Calculated properties

r²SCAN+U run on CrFeO6Te in P42nm finished: energy of formation = -1.71 eV per atom